First-principles data

CoCuSn<sub>4</sub> [P4/mmm, #123] was studied in HSE12s, where its density of states within about 0.2 eV of the Fermi level equals 0.313 states/eV per atom.
The (100) surface plane of ZrGaSe [P4/nmm, #129] (film thickness 5.5 Å) was studied in v2-sregTM, where its density of states within about 0.2 eV of the Fermi level equals 0.548 states/eV per atom.
The (110) surface of MoRh4 [I4/m] (4.3 Å film) was studied in rev-vdW-DF2, where its density of states within about 0.2 eV of the Fermi level equals 1.930 states/eV per atom.
The (101) surface of Y5CuGa4 [P4/mmm] (10.2 Å film) was studied in HISS, where its density of states within about 0.2 eV of the Fermi level equals 0.614 states/eV per atom.
Within DFT (PBEsol), the (010) surface plane of Ca<sub>2</sub>AgGaN [P2<sub>1</sub>/m, #11] (film thickness 5.4 Å) is found to have a density of states within about 0.2 eV of the Fermi level of 0.442 states/eV per atom.
The (100) surface plane of Cu<sub>8</sub>Ge [I4/mmm, #139] (film thickness 15.3 Å) was studied in DFT (PBEsol), where its density of states within about 0.2 eV of the Fermi level equals 0.288 states/eV per atom.
The (10-10) surface plane of GaAl<sub>2</sub>C [P6<sub>3</sub>/mmc, #194] (film thickness 5.3 Å) was studied in DFT-LDA, where its density of states within about 0.2 eV of the Fermi level equals 0.378 states/eV per atom.
Within DFT-LDA, Mg3Sc3Pd2Au [P-62m] is found to have a density of states within about 0.2 eV of the Fermi level of 0.899 states/eV per atom.
Within r2SCAN meta-GGA, the (11-20) surface of MgSc2Au4In [R-3m] (7.0 Å film) is found to have a density of states within about 0.2 eV of the Fermi level of 0.519 states/eV per atom.
Within DFT (PBEsol), a (110) film of NiAu2Zn (about 8 Å thick, with Ag for the outermost Au) is found to have a density of states within about 0.2 eV of the Fermi level of 0.507 states/eV per atom.
The (110) surface plane of cubic CaAuBi (film thickness 19.4 Å) was studied in vdW-DF-cx, where its density of states within about 0.2 eV of the Fermi level equals 0.175 states/eV per atom.
The (110) surface plane of MgRuCoGe [F-43m, #216] (film thickness 18.8 Å) was studied in r2SCAN meta-GGA, where its density of states within about 0.2 eV of the Fermi level equals 0.585 states/eV per atom.
Within rev-vdW-DF2, Ca<sub>3</sub>AgIn<sub>2</sub> [P4/mmm, #123] (remark: doubtful) is found to have a density of states within about 0.2 eV of the Fermi level of 0.511 states/eV per atom.
The (10-10) surface plane of YPd<sub>2</sub>Si [P6<sub>3</sub>/mmc, #194] (film thickness 7.3 Å) was studied in r2SCAN meta-GGA, where its density of states within about 0.2 eV of the Fermi level equals 0.722 states/eV per atom.
Within DFT (PBEsol), the (100) surface plane of ZrNiGe [Pnma, #62] (film thickness 13.0 Å) is found to have a density of states within about 0.2 eV of the Fermi level of 0.522 states/eV per atom.
Within optB88-vdW, the (001) surface plane of Hf<sub>5</sub>Ru<sub>6</sub>Sn [Immm, #71] (film thickness 13.6 Å) is found to have a density of states within about 0.2 eV of the Fermi level of 0.546 states/eV per atom.
HfVGe [P4/nmm, #129] was studied in r2SCAN+SOC, where its density of states within about 0.2 eV of the Fermi level equals 0.398 states/eV per atom.
LaY<sub>4</sub>Al<sub>2</sub> [R-3m, #166] was studied in DFT (PBEsol), where its density of states within about 0.2 eV of the Fermi level equals 0.861 states/eV per atom.
The (001) surface plane of Ti<sub>5</sub>Ru<sub>6</sub>Al [Immm, #71] (film thickness 12.9 Å) was studied in HSE06 hybrid DFT, where its density of states within about 0.2 eV of the Fermi level equals 0.351 states/eV per atom.
Within r2SCAN meta-GGA, NbRu<sub>3</sub> [I4/mmm, #139] is found to have a density of states within about 0.2 eV of the Fermi level of 0.994 states/eV per atom and a mean Fermi velocity of 4.872 10⁵ m/s.
A (110) film of LaAu<sub>2</sub> (with a thickness of about 8 Å) was studied in BEEF-vdW, where its density of states within about 0.2 eV of the Fermi level equals 0.823 states/eV per atom.
Within DFT (PBEsol), the (11-20) surface plane of UCuGa [P6<sub>3</sub>/mmc, #194] (film thickness 4.6 Å) is found to have a density of states within about 0.2 eV of the Fermi level of 1.805 states/eV per atom, a spin polarisation near the Fermi level of 44.91 % and a largest spin moment on one atom of 2.175 μB.
The (11-20) surface plane of Y<sub>2</sub>AuCuSi<sub>2</sub> [P-6m2, #187] (film thickness 6.3 Å) was studied in DFT (PBEsol), where its density of states within about 0.2 eV of the Fermi level equals 0.776 states/eV per atom.
Within r2SCAN meta-GGA, a (100) film of FeCo<sub>2</sub>Pt (with a thickness of about 7 Å) is found to have a density of states within about 0.2 eV of the Fermi level of 0.677 states/eV per atom, a spin polarisation near the Fermi level of -65.48 % and a largest spin moment on one atom of 3.217 μB.
The (110) surface plane of Nb<sub>3</sub>Ag<sub>2</sub> [I4/mmm, #139] (film thickness 4.7 Å) was studied in r2SCAN meta-GGA, where its density of states within about 0.2 eV of the Fermi level equals 0.810 states/eV per atom.
Within HISS, the (010) surface plane of Ag<sub>4</sub>Al<sub>3</sub> [Cm, #8] (film thickness 4.4 Å) is found to have a density of states within about 0.2 eV of the Fermi level of 0.407 states/eV per atom.
Within mBEEF, the (100) surface plane of YFeB [P4/nmm, #129] (film thickness 3.5 Å) is found to have a density of states within about 0.2 eV of the Fermi level of 0.911 states/eV per atom, a spin polarisation near the Fermi level of -18.07 % and a largest spin moment on one atom of 1.186 μB.
Within HSE06 hybrid DFT, a (010) film of FePd<sub>5</sub> (with a thickness of about 11 Å) is found to have a density of states within about 0.2 eV of the Fermi level of 0.446 states/eV per atom, a spin polarisation near the Fermi level of -67.43 % and a largest spin moment on one atom of 3.844 μB.
Within r2SCAN meta-GGA, the (110) surface of Zr3TaSi2 [Fmm2] (9.0 Å film) is found to have a density of states within about 0.2 eV of the Fermi level of 0.772 states/eV per atom.
Within DFT-LDA, the (101) surface plane of Ca<sub>9</sub>In<sub>4</sub> [I4/m, #87] (film thickness 9.8 Å) is found to have a density of states within about 0.2 eV of the Fermi level of 0.750 states/eV per atom.
The (110) surface of ZrWO4 [I41/amd] (7.0 Å film) was studied in DFT (PBEsol), where its density of states within about 0.2 eV of the Fermi level equals 0.396 states/eV per atom.
Within DFT (PBEsol), the (100) surface plane of NdZnAsO [P4/nmm, #129] (film thickness 4.0 Å) is found to have a density of states within about 0.2 eV of the Fermi level of 1.000 states/eV per atom and a spin polarisation near the Fermi level of 92.68 %.